First-principles data

compound	space group	case	functional	remark	result
TaSi2	P6222	N trapped at a vacancy of Ta, N next to 4 Si, including the vacancy's formation, N taken from NH3 with release of H2, removed Ta referred to the pure element	DFT (r2SCAN)	not checked against measurements	solution energy (without zero-point energy) 5.15 eV; solution energy (with zero-point energy) 4.73 eV
adsorbed HBr on α-quartz SiO$_{2}$(0001) carrying 9.7 F per square nanometre	-	non-dissociative adsorption, θ = 0.70 nm⁻²	RPBE-D3//r2SCAN+rVV10	not checked against measurements	adsorption energy (negative if bound) -0.16 eV
As1 Ga1	-	Ta dopant on a Ga site, minimum-energy configuration at every charge state	hybrid DFT (HSE06)	-	relaxation volume (charge +2, Fermi level at the valence band top) 12.1 Å³; relaxation volume (charge +2, Fermi level at the conduction band bottom) 49.6 Å³; slope of the formation energy with tensile biaxial strain in the (001) plane (charge +2, Fermi level at the valence band top) -62 meV/%; slope of the formation energy with tensile strain under uniaxial stress along [110] (charge +2, Fermi level at the valence band top) -31 meV/%
Mg1 O1	-	Al dopant on a Mg site paired with a B dopant on a Mg site, charge +2, atom: Al with 6 O at 1.92 to 2.05 Å, part of the defect	r2SCAN ΔSCF	such values missed their lab check, which had only other elements	core-level Al 2p binding-energy shift (relative to Al on Mg's site at charge +1) 0.06 eV; initial-state part of the Al 2p shift (relative to Al on Mg's site at charge +1) 0.04 eV; final-state (screening) part of the Al 2p shift (relative to Al on Mg's site at charge +1) 0.02 eV
initially bare Rh(100), after adsorbing 7.0 F per nm²	-	reaction HF(g) → F(surface) + 1/2 H2(g), 1.15 nm² cell	RPBE//r2SCAN+rVV10	r2SCAN+rVV10 missed its lab check	mean reaction energy (from zero up to this coverage) 0.27 eV
fluorinated α-Al2O3(0001), with 10.2 F per nm²	-	ligand transfer F* + SiHCl(CH3)2 → H* + SiFCl(CH3)2, which hands H to a top Al atom (originally bonded to 2 O and 2 F), 1.37 nm² cell	r2SCAN+rVV10	the starting site has a lower form	length of the new H-Al bond in the product 1.55 Å
reaction Ru(CH2CHCH2)2(cod)* → Ru(CH2CHCH2)2* + cod* on Ru(0001) precovered with 10.1 H per nm²	-	1.59 nm² cell, cod: 1,5-cyclooctadiene	harmonic transition-state theory on rev-vdW-DF2	this method missed its lab check on clean surfaces' barriers; the search may have missed a lower arrangement of the layer; DFT didn't follow the whole path; may be too fast, as any rise to the separated fragments isn't counted	log10 of the forward rate constant in s⁻¹ (200 °C) -3.3; log10 of the forward rate constant in s⁻¹ (300 °C) -0.2; log10 of the forward rate constant in s⁻¹ (400 °C) 1.9; log10 of the reaction probability per collision from the gas (300 °C, if the layer doesn't block it) -6.4
Si	-	substitutional Bi paired with a lattice vacancy, q = -1, S = 1, approx. C3v	DD-PBE0 on HSE06 geometries	such values missed their lab check; not corrected for spin contamination	zero-field splitting D (spin-spin part only) 479 MHz; size of the zero-field splitting E (spin-spin part only) 0.00 MHz